{"formula": "Li4ZnCd3As4", "sg": "P-43m", "case": "neutral Li vacancy (4-fold site), 24-atom cell", "xc": "DFT-PBE", "mean outward shift of the defect site's first shell of neighbours [Å]": 0.006, "largest shift of a host atom [Å]": 0.077}
{"formula": "Li2AuAlAs2", "sg": "R3m", "case": "(11-20) surface, 6.4 Å film", "xc": "RPBE", "ionization energy [eV]": 4.02}
{"formula": "AlBP2(100) surface", "sg": "C2/m", "case": "5.9-Å-thick slab", "xc": "DFT-PBEsol", "density of states within about 0.2 eV of the Fermi level [states/eV per atom]": 0.233}
{"formula": "ordered Sc0.75Al0.25N", "sg": "C2/m", "case": "neutral Sc-on-Al antisite defect, 32-atom simulation cell", "xc": "DFT-PBEsol", "theoretical gap between filled and empty levels [eV]": 0.093}
{"formula": "ordered Mg0.2Cd0.2Zn0.6Se(11-20) surface", "sg": "R3m", "case": "6.1-Å-thick slab", "xc": "DFT-PBEsol", "surface energy [J/m2]": 0.40}
{"formula": "NaAgPdH4", "sg": "I-4m2", "xc": "RPBE", "energy of formation [eV/atom]": 0.03}
{"formula": "Cs2LiIrC6N6", "sg": "Fm-3m", "case": "neutral N vacancy, vs. pure elements, 32 atoms/cell", "xc": "MACE-MPA-0 (machine-learned potential)", "remark": "doubtful: the cell's symmetry or starting geometry may have kept it from a lower structure", "defect formation energy [eV]": 4.21}
{"formula": "SnGe3S4", "sg": "Pm", "case": "neutral S vacancy (site 1 of 4), 32-atom cell, from the pure elements", "xc": "DFT (LDA)", "remark": "doubtful: it includes the strain energy of another functional's geometry", "defect formation energy [eV]": 2.38}
{"formula": "Ta2NbN3(10-10) surface", "sg": "P-62m", "case": "18.0-Å-thick slab", "xc": "PET-MAD-S 1.6 (machine-learned potential)", "surface energy [J/m2]": 3.26}
{"formula": "ordered Hf0.5Ti0.5O2", "sg": "P2_1/m", "xc": "DFT-PBEsol", "lattice constant a [Å]": 5.619, "lattice constant b [Å]": 3.347, "lattice constant c [Å]": 7.189}
{"formula": "Sn2Ge2Hf3SiO16", "sg": "Pmm2", "xc": "DFT-r2SCAN", "energy of formation [eV/atom]": -2.57}
{"formula": "Y2Sc2Si3(11-20) surface", "sg": "P-6m2", "case": "11.8-Å-thick slab", "xc": "DFT-PBEsol", "work function [eV]": 3.78}
{"formula": "NbSeTe", "sg": "P-3m1", "case": "2D sheet, 2L", "xc": "PBE+D3(BJ)", "mean distance to the nearest neighbour [Å]": 2.655, "height between the outermost atoms [Å]": 9.875, "mean spacing of the layers [Å]": 6.254}
{"formula": "ordered Sb2Se1.5Te1.5", "case": "2D sheet", "xc": "DFT-PBE", "theoretical widest gap near the Fermi level [eV]": 0.577, "theoretical gap between filled and empty levels [eV]": 0.577}
{"formula": "face-centered cubic Rh", "xc": "DFT (LDA)", "theoretical band gap [eV]": 0.00, "experiment": "band gap = 0 eV (a metal, no gap)"}
{"formula": "WRuO4", "sg": "Cmmm", "case": "(100) surface, 6.8 Å film", "xc": "PET-MAD-S 1.6 (machine-learned potential)", "surface energy [J/m2]": 1.36}
{"formula": "ordered PbSi0.5Ge0.5O4", "sg": "Pm", "xc": "DFT (LDA)", "energy of formation [eV/atom]": -1.72}
{"formula": "Li2Mg(100) surface", "sg": "Cmcm", "case": "12.2-Å-thick slab", "xc": "DFT-PBE", "surface energy [J/m2]": 0.60}
{"formula": "vacancy-ordered double perovskite Rb2SnBr6(111) surface", "case": "12.7-Å-thick slab", "xc": "DFT (LDA)", "ionization energy [eV]": 6.58}
{"formula": "GeAsSe", "case": "2D sheet", "xc": "r2SCAN+D3(BJ)", "electron affinity [eV]": 3.72}
{"formula": "2H-LaBr2", "case": "2D sheet, 2L", "xc": "PBE+D3(BJ)", "mean distance to the nearest neighbour [Å]": 3.035, "height between the outermost atoms [Å]": 10.72, "mean spacing of the layers [Å]": 6.877}
{"formula": "PdNiGe2", "sg": "Pmn2_1", "xc": "optB86b-vdW", "remark": "doubtful: it includes the strain energy of another functional's geometry", "energy of formation [eV/atom]": -0.35}
{"formula": "ordered Ti2Ta0.5Nb0.5Ru3", "sg": "Amm2", "xc": "PET-OMAD-S (machine-learned potential)", "shear modulus (Hill average) [GPa]": 88.52, "Young's modulus (Hill average) [GPa]": 234.2, "highest zone-centre vibration of the computed cell [cm⁻¹]": 313.8, "energy of mixing from Ti2TaRu3 and Ti2NbRu3 in the Cmmm structure [meV/atom]": -0.367, "Poisson's ratio (Hill average)": 0.323, "longitudinal speed of sound in a polycrystal [km/s]": 5.776}
{"formula": "TaNb3P2N2", "sg": "Pm", "xc": "PET-OMat-S (machine-learned potential)", "elastic Debye temperature [K]": 481.7}
{"formula": "MnP-type ZrTe(010) surface", "case": "7.6-Å-thick slab", "xc": "DFT-PBE", "density of states within about 0.2 eV of the Fermi level [states/eV per atom]": 0.643}
{"formula": "Si7CGe6", "sg": "Cm", "xc": "MACE-MPA-0 (machine-learned potential)", "energy of formation [eV/atom]": 0.15}
{"formula": "WVS3Se", "sg": "P3m1", "xc": "DFT-PBE", "density of states within about 0.4 eV of the Fermi level [states/eV per atom]": 0.256, "spin polarisation near the Fermi level [%]": -16.31, "largest spin moment on one atom [μB]": 0.938}
{"formula": "TiO2(010) surface", "sg": "Pnma", "case": "7.5-Å-thick slab", "xc": "DFT-PBE", "surface energy [J/m2]": 0.35, "experiment": "TiO2 (rutile, P42/mnm): mean surface energy = 2.2 J/m² (calorimetry)"}
{"formula": "ordered Mg0.5Cd0.25Zn0.25S", "sg": "P3m1", "xc": "DFT-PBE", "lattice constant a [Å]": 4.030, "lattice constant c [Å]": 13.12, "density [g/cm³]": 3.192, "mean distance to the nearest neighbour [Å]": 2.438, "shortest distance between two atoms [Å]": 2.356}
{"formula": "Sc2InN3", "sg": "P-3m1", "case": "Mg replacing In, biaxial ε∥ = +3% in (0001) ({111} in cubic indices), 1/4 substitution", "xc": "DFT (LDA)", "lattice constant a [Å]": 3.287, "lattice constant c [Å]": 7.505, "mean distance from the doped site to its 6 nearest neighbours [Å]": 2.303, "change in volume per atom [%]": -0.829}
{"formula": "ordered Sn0.5Ge0.5", "sg": "P3m1", "case": "neutral Sn-on-Ge antisite defect (site 1 of 3), 24-atom supercell, Ge-rich conditions", "xc": "DFT-r2SCAN", "defect formation energy [eV]": -0.07}
{"formula": "CrFeB2", "sg": "Pmc2_1", "xc": "DFT-PBEsol", "energy of formation [eV/atom]": -0.46}